Calculated properties

MgAl$_2$ [#227], +1.5% biaxial strain in the (001) plane by MEAM (force field) -> atomic volume 19.2 Å^3/atom
BaZrGa2Pb2 [Amm2] by GGA-PBE -> atomic volume 29.1 Å^3/atom